{"compound": "tetragonal Sc2Rh4Cu2B", "space_group": "I4/mmm, no. 139", "method": "DFT (PBEsol)", "C33 [GPa]": 263.4, "C44 [GPa]": 63.31, "ν (Hill average)": 0.332, "aggregate compressional wave velocity V_P [km s⁻¹]": 5.710, "isotropic aggregate V_S [km s⁻¹]": 2.864, "Debye characteristic temperature from elastic data [K]": 403.0}
{"compound": "rhombohedral Sc2Rh4ZnGe", "space_group": "R-3m, no. 166", "method": "DFT (PBEsol)", "C33 [GPa]": 309.9, "C44 [GPa]": 79.14, "ν (Hill average)": 0.302, "aggregate compressional wave velocity V_P [km s⁻¹]": 5.685, "isotropic aggregate V_S [km s⁻¹]": 3.025, "Debye characteristic temperature from elastic data [K]": 412.9}
{"compound": "tetragonal W3Ru4Ti", "space_group": "I4/mmm, no. 139", "system": "on the lattice of Nb3Ru4Ti", "method": "DFT (PBEsol)", "C33 [GPa]": 320.2, "C44 [GPa]": 98.42, "ν (Hill average)": 0.358, "aggregate compressional wave velocity V_P [km s⁻¹]": 5.070, "isotropic aggregate V_S [km s⁻¹]": 2.385, "Debye characteristic temperature from elastic data [K]": 322.9}
{"compound": "tetragonal NbPt2Al5", "space_group": "I4/mmm, no. 139", "method": "r2SCAN meta-GGA", "C33 [GPa]": 240.2, "C44 [GPa]": 89.43, "ν (Hill average)": 0.291, "aggregate compressional wave velocity V_P [km s⁻¹]": 5.370, "isotropic aggregate V_S [km s⁻¹]": 2.915, "Debye characteristic temperature from elastic data [K]": 389.9}
{"compound": "trigonal Nb3TiB2Sn2", "space_group": "P3m1, no. 156", "method": "r2SCAN meta-GGA", "C33 [GPa]": 263.5, "C44 [GPa]": 115.1, "ν (Hill average)": 0.259, "aggregate compressional wave velocity V_P [km s⁻¹]": 5.958, "isotropic aggregate V_S [km s⁻¹]": 3.400, "Debye characteristic temperature from elastic data [K]": 443.9}
{"compound": "tetragonal TaCo4Al5", "space_group": "P4/mmm, no. 123", "method": "HSE06 hybrid DFT", "C33 [GPa]": 315.1, "C44 [GPa]": 157.3, "ν (Hill average)": 0.214, "aggregate compressional wave velocity V_P [km s⁻¹]": 7.040, "isotropic aggregate V_S [km s⁻¹]": 4.246, "Debye characteristic temperature from elastic data [K]": 607.7}
{"compound": "Ti2VW3", "space_group": "P4/mmm", "method": "DFT (PBEsol)", "C33 [GPa]": 298.6, "C44 [GPa]": 44.50, "ν (Hill average)": 0.395, "aggregate compressional wave velocity V_P [km s⁻¹]": 4.709, "isotropic aggregate V_S [km s⁻¹]": 1.960, "Debye characteristic temperature from elastic data [K]": 267.3}
{"compound": "trigonal Hf4Si2CN", "space_group": "P-3m1, no. 164", "method": "HSE06 hybrid DFT", "C33 [GPa]": 334.2, "C44 [GPa]": 149.0, "ν (Hill average)": 0.241, "aggregate compressional wave velocity V_P [km s⁻¹]": 5.522, "isotropic aggregate V_S [km s⁻¹]": 3.225, "Debye characteristic temperature from elastic data [K]": 430.9}
{"compound": "trigonal IrSeF", "space_group": "P3m1, no. 156", "method": "HSE06+D3", "C33 [GPa]": 31.48, "C44 [GPa]": 13.58, "ν (Hill average)": 0.249}
{"compound": "tetragonal Cd4S2SeTe", "space_group": "P-4m2, no. 115", "method": "r2SCAN meta-GGA", "C33 [GPa]": 61.89, "C44 [GPa]": 21.41, "ν (Hill average)": 0.366, "aggregate compressional wave velocity V_P [km s⁻¹]": 3.744, "isotropic aggregate V_S [km s⁻¹]": 1.719, "Debye characteristic temperature from elastic data [K]": 188.6}
{"compound": "trigonal SbI3", "space_group": "P-31m, no. 162", "method": "rVV10", "C33 [GPa]": 22.62, "C44 [GPa]": 5.42, "ν (Hill average)": 0.290}
{"compound": "tetragonal MgMnZn", "space_group": "P4/nmm, no. 129", "method": "DFT (PBEsol)", "C33 [GPa]": 101.3, "C44 [GPa]": 50.74, "ν (Hill average)": 0.271, "aggregate compressional wave velocity V_P [km s⁻¹]": 5.267, "isotropic aggregate V_S [km s⁻¹]": 2.953, "Debye characteristic temperature from elastic data [K]": 400.9}
{"compound": "tetragonal FeRh2Ga3", "space_group": "P4/mmm, no. 123", "system": "on the lattice of FeRh2Al3", "method": "DFT (PBEsol)", "C33 [GPa]": 346.2, "C44 [GPa]": 111.8, "ν (Hill average)": 0.305, "aggregate compressional wave velocity V_P [km s⁻¹]": 5.940, "isotropic aggregate V_S [km s⁻¹]": 3.148, "Debye characteristic temperature from elastic data [K]": 450.9}
{"compound": "tetragonal Sn2ZrO4", "space_group": "P42/mbc, no. 135", "method": "B3LYP", "C33 [GPa]": 171.2, "C44 [GPa]": 26.79, "ν (Hill average)": 0.317}
{"compound": "Cs3SO4F", "space_group": "I4/mcm", "method": "DFT (PBEsol)", "C33 [GPa]": 49.64, "C44 [GPa]": 14.65, "ν (Hill average)": 0.296, "aggregate compressional wave velocity V_P [km s⁻¹]": 3.134, "isotropic aggregate V_S [km s⁻¹]": 1.686, "Debye characteristic temperature from elastic data [K]": 204.1}
{"compound": "tetragonal Hf4Ru5Zn", "space_group": "P4/mmm, no. 123", "method": "HSE06 hybrid DFT", "C33 [GPa]": 393.6, "C44 [GPa]": 88.94, "ν (Hill average)": 0.267, "aggregate compressional wave velocity V_P [km s⁻¹]": 5.196, "isotropic aggregate V_S [km s⁻¹]": 2.930, "Debye characteristic temperature from elastic data [K]": 383.9}